Simulation summary

| Formula | Symmetry | System | Theory | Remark | E_surf [J/m²] |
|---|---|---|---|---|---|
| Hf2RuAu6(001) | C2/m | 12.4 Å thick layer | DFT-HSE06 | doubtful: it includes the strain energy of another functional's geometry | 1.46 |
| Ge2Si5C | Cm | (010) surface, 7.3 Å film | DFT-PBEsol | - | 1.00 |
| Ti4VGe3(101) | I4/mcm | 6.6 Å thick layer | DFT-HSE06 | doubtful: it includes the strain energy of another functional's geometry | 2.07 |
| UAu2Al2 | Cmme | (110) surface, 8.5 Å film | SevenNet-0 (machine-learned potential) | not the ground state; doubtful | 0.94 |
| BaSO4 (barium sulfate) | Pnma | (001) facet, 3.6 Å thick layer | vdW-DF3-opt2 | doubtful: it includes the strain energy of another functional's geometry | 0.51 |
| Nb7Mo | I4/mmm | (100) surface, 4.6 Å film | DFT-HSE06 | doubtful: it includes the strain energy of another functional's geometry | 2.42 |
| SrNi2Ga2 | Fddd | (010) surface, 7.8 Å film | DFT-HSE06 | doubtful: it includes the strain energy of another functional's geometry | 1.04 |
| SrSeO3 (strontium selenite) | P21/m | (100) facet, 4.2 Å thick layer | DFT-HSE06 | doubtful: it includes the strain energy of another functional's geometry | 0.61 |
| InAl2BAs4(11-20) | R3m | 7.9 Å thick layer | PET-OMAD-S (machine-learned potential) | - | 0.46 |
| Mg2La3Pt2AuIn(010) | Amm2 | 19.7 Å thick layer | DFT-HSE06 | doubtful: it includes the strain energy of another functional's geometry | 1.13 |
| lithium azide (LiN3) | C2/m | (010) surface, 11.5 Å film | r2SCAN+rVV10 | - | 0.37 |
| TiV5(100) | Cmmm | 4.3 Å thick layer | PET-OMat-S (machine-learned potential) | doubtful: this method may have relaxed the cell to another structure than the given one | 2.19 |
| YRu2GeSi(100) | I4mm | 4.2 Å thick layer | DFT-PBEsol | - | 2.24 |
| BaPdIn(010) | C2/m | 7.1 Å thick layer | DFT-HSE06 | doubtful: it includes the strain energy of another functional's geometry | 0.72 |
| SrAl | R-3m | (11-20) surface, 4.5 Å film | DFT-r2SCAN | - | 0.69 |
| Au2Ag(001) | I4/mmm | 12.3 Å thick layer | BEEF-vdW | - | 0.76 |